Computed values

Calculations on Hf2CoIn [Fm-3m] with r2SCAN yield a crystallographic density Dx of 11.71 g/cc and a N(EF) of 0.11 per eV per atom.
With r2SCAN+rVV10, we obtain for orthorhombic In4SeS3 [Pmn21] a crystallographic density Dx of 4.36 g/cc, a ΔE vs. competing phases of 143 meV per atom and a cohesive energy per atom of 3.36 eV/atom.
Calculations on cubic gallium monoarsenide with r2SCAN+rVV10 yield a crystallographic density Dx of 5.33 g/cc, a ΔE vs. competing phases of -437 meV per atom and a cohesive energy per atom of 3.48 eV/atom. When GaAs (F-43m) is measured, the density is 5.32 g/cm³ (zincblende, 300 K) and the cohesive energy is 146 kcal/mol.
Calculations on tetragonal Li4RhH4 [I4/m] with r2SCAN yield a crystallographic density Dx of 2.81 g/cc, a ΔE vs. competing phases of -14 meV per atom, a cohesive energy per atom of 2.80 eV/atom and a N(EF) of 0.13 per eV per atom. In the lab, Li4RhH4 (I4/m) shows a density of 2.707 g/cm³ (tetragonal, single crystal, single-crystal X-ray diffraction).
Calculations on Mg4CdS5 [I-4m2] with r2SCAN yield a crystallographic density Dx of 2.65 g/cc, a ΔE vs. competing phases of 27 meV per atom and a cohesive energy per atom of 3.75 eV/atom.
Calculations on Ca14CdZnO16 [Pmmm] with r2SCAN+U yield a crystallographic density Dx of 3.83 g/cc and a ΔE vs. competing phases of 22 meV per atom.
With r2SCAN, we obtain for Y3AlS6 [Cmc21] a crystallographic density Dx of 3.53 g/cc, a ΔE vs. competing phases of -9 meV per atom and a cohesive energy per atom of 5.50 eV/atom.
Calculations on monoclinic sodium chromium diphosphate [C2] with r2SCAN+U yield a crystallographic density Dx of 3.48 g/cc and a ΔE vs. competing phases of 28 meV per atom.